Ga2AlPAs2 (P3m1, No. 156), +2.4% uniaxial strain along [0001], other dimensions held | PBE0@PBE | calculated minimum direct band gap: 2.033 eV
ordered Ge0.5Si0.5O2 (Cmmm, No. 65), -1% biaxial strain in the (001) plane | HSE06@PBE | calculated minimum direct band gap: 5.202 eV